First-principles data

When Ba2PuO2(PO4)2 (C2/m) is calculated with r2SCAN+U, the d_NN(P–O) is 1.52 Å, the d_NN(Pu–O) is 1.75 Å and the d_NN(Ba–O) is 2.67 Å.